{"formula": "PbPTe3", "sg": "No. 148", "xc": "r2SCAN+rVV10", "harmonic mean of the directional hole effective masses [m0]": 0.415}
{"formula": "ordered LiI0.75Cl0.25", "sg": "No. 221", "xc": "DFT-PBE", "remark": "doubtful", "harmonic mean of the directional hole effective masses [m0]": 0.959}
{"formula": "BiAgK2", "sg": "No. 63", "xc": "PBE+D3(BJ)", "harmonic mean of the directional hole effective masses [m0]": 1.718}
{"formula": "ordered Sn1.5Ge0.5SiN4", "sg": "No. 6", "xc": "GLLB-SC", "remark": "doubtful", "harmonic mean of the directional hole effective masses [m0]": 1.739}
{"formula": "Pb6S5Se", "sg": "P-3m1", "xc": "DFT-PBEsol", "remark": "doubtful: the gap is so narrow that the bands may be inverted", "harmonic mean of the directional hole effective masses [m0]": 0.096}
{"formula": "ZrGeSi4N8", "sg": "Pm", "xc": "GFN1-xTB (tight binding)", "remark": "doubtful", "harmonic mean of the directional hole effective masses [m0]": 2.275}
{"formula": "PbBi2Te4", "case": "sheet", "xc": "DFT-r2SCAN", "harmonic mean of the directional hole effective masses [m0]": 0.280}
{"formula": "ordered In0.5Al0.5GaO3", "sg": "No. 146", "xc": "DFT-PBE", "remark": "doubtful", "harmonic mean of the directional hole effective masses [m0]": 1.599}
{"formula": "MoW2S5Se", "sg": "No. 8", "xc": "PBE+D3(BJ)", "harmonic mean of the directional hole effective masses [m0]": 0.675}
{"formula": "ZrGeTe4", "sg": "Cmc21", "xc": "GLLB-SC", "harmonic mean of the directional hole effective masses [m0]": 0.409}
{"formula": "WV2O8", "sg": "No. 3", "xc": "DFT-r2SCAN", "harmonic mean of the directional hole effective masses [m0]": 1.863}
{"formula": "Zr4PbSnBa2O12", "sg": "No. 38", "xc": "SCAN", "remark": "doubtful", "harmonic mean of the directional hole effective masses [m0]": 1.212}
{"formula": "Sb2OS2", "sg": "No. 12", "case": "2D sheet, 2 layers thick", "xc": "optB88-vdW", "remark": "doubtful", "harmonic mean of the directional hole effective masses [m0]": 1.336}
{"formula": "ScGeBiTe4", "sg": "No. 160", "xc": "r2SCAN+rVV10", "harmonic mean of the directional hole effective masses [m0]": 0.340}
{"formula": "SnTiSrBaO6", "sg": "No. 216", "xc": "DFT-PBEsol", "remark": "doubtful", "harmonic mean of the directional hole effective masses [m0]": 1.075}
{"formula": "GaAl3PN3", "sg": "No. 186", "xc": "DFT-PBEsol", "harmonic mean of the directional hole effective masses [m0]": 0.552}
{"formula": "ordered AlAs0.75P0.25", "sg": "No. 215", "xc": "WC", "harmonic mean of the directional hole effective masses [m0]": 0.257}
{"formula": "GaIn5Se6", "sg": "No. 8", "xc": "PBE+D3(BJ)", "harmonic mean of the directional hole effective masses [m0]": 0.109}
{"formula": "Al3Ga2InN6", "sg": "No. 8", "xc": "DFT-PBE", "remark": "doubtful", "harmonic mean of the directional hole effective masses [m0]": 0.651}
{"formula": "Hf3S4Se2", "sg": "No. 12", "case": "2D sheet, 1L", "xc": "rev-vdW-DF2", "harmonic mean of the directional hole effective masses [m0]": 0.220}
{"formula": "ordered K0.5Rb1.5HgO2", "sg": "No. 38", "xc": "DFT-PBE", "remark": "doubtful", "harmonic mean of the directional hole effective masses [m0]": 2.607}
{"formula": "InAlCdTe4", "sg": "No. 82", "xc": "DFT-r2SCAN", "harmonic mean of the directional hole effective masses [m0]": 0.307}
{"formula": "Sn2Pb3Se2S3", "sg": "No. 12", "xc": "DFT-r2SCAN", "remark": "doubtful: the gap is so narrow that the bands may be inverted", "harmonic mean of the directional hole effective masses [m0]": 0.087}
{"formula": "AlInO3", "sg": "No. 12", "xc": "DFT-PBEsol", "remark": "doubtful", "harmonic mean of the directional hole effective masses [m0]": 3.924}